According to HSE06+D3, ThZnN2 in R-3m has a magnetic moment of 0.00 Bohr magnetons per atom.